Simulation summary

O vacancy near the interface of SiO₂ on polar GaN surfaces, 1.2 Å into the amorphous SiO2 from interface 1, the Ga face, (0001), of GaN against SiO2, total charge +1, reaction: H in the O vacancy → the vacancy + H on a nearby anion
functional: HISS + transition-state theory with a kT/h prefactor
remark: one path at one site in one model; not checked against measurements
log10 of the zero-point-energy-corrected forward reaction frequency in Hz (s⁻¹) at 125 °C: -20.3
log10 of the zero-point-energy-corrected forward reaction frequency in Hz (s⁻¹) at 400 °C: -6.5